Simulation summary

With r²SCAN, we obtain for BaNiNpS3 in No. 63 a valence band edge splitting ΔEv between spin channels of 0.23 eV and an opposite-spin conduction band edge above the CBM of 0.73 eV.